First-principles data

Crystal  System  Theory  Remark  Solution energy (corundum and H₂O consumed, monoclinic ZrO₂ formed) [eV per Al]  abs. change in face-to-face E_vac offset (doped vs. undoped) [eV]
a free-standing (001) film of 6 cation layers cut from antipolar orthorhombic (Pbca) ZrO2  indexed on a 10.1 × 5.3 × 5.1 Å cell, bare, doped with 1 Al for Zr and 1 interstitial H per 53 Å² cell, dopants in the middle layers  PBEsol on r2SCAN+rVV10 geometries  not checked against measurements; includes a lasting rearrangement of the host; includes a rearrangement of a face  0.826  0.98